Computed values

CdSnO3 in R3c | SevenNet-0 (machine-learned potential) | E_f -1.4 eV per atom
tetragonal Pd2Nb3 in I4/mmm, no. 139 | optB88-vdW (remark: doubtful: it includes the strain energy of another functional's geometry) | E_f -0.2 eV per atom
orthorhombic CuKS in Pnma, no. 62 | r2SCAN | E_f -0.9 eV per atom
monoclinic ZnCd2MgO4 in C2/m, no. 12 | r2SCAN+rVV10 (remark: doubtful: it includes the strain energy of another functional's geometry) | E_f -1.8 eV per atom
orthorhombic GaSeF in Pnnm, no. 58 | rev-vdW-DF2 | E_f -1.5 eV per atom
tetragonal Cu8CaAs4 in I4/m, no. 87 | r2SCAN | E_f -0.2 eV per atom
monoclinic Zn3Mg2S5 in C2, no. 5 | r2SCAN+D3(BJ)-ATM | E_f -1.3 eV per atom
Ag4Au4Sn in Imm2 | MS-B86bl | E_f -0.1 eV per atom
Ti10PdPt in C2/m | PET-OMAD-S (machine-learned potential) | E_f -0.3 eV per atom
monoclinic BaN6 in P21/m, no. 11 | PBEsol | E_f -0.3 eV per atom [experiment: formation enthalpy -5.3 kcal/mol]
monoclinic CsRbCd8P4Bi2 in C2/m, no. 12 | r2SCAN (remark: doubtful: it includes the strain energy of another functional's geometry) | E_f -0.2 eV per atom
hexagonal PdNi3Co12 in P-6m2, no. 187 | optPBE-vdW (remark: doubtful: it includes the strain energy of another functional's geometry) | E_f 0.0 eV per atom
monoclinic Sn2Ga6Cu3Ca3Si in C2, no. 5 | PET-OMAD-S (machine-learned potential) | E_f -0.4 eV per atom
tetragonal Sn4CdSe5 in I4/mmm, no. 139 | SCAN+rVV10 (remark: doubtful: it includes the strain energy of another functional's geometry) | E_f -0.4 eV per atom
rhombohedral Al4CuIr2 in R-3m, no. 166 | r2SCAN | E_f -0.8 eV per atom
tetragonal Au2CaBa in P4/mmm, no. 123 | MACE-MPA-0 (machine-learned potential) | E_f -0.7 eV per atom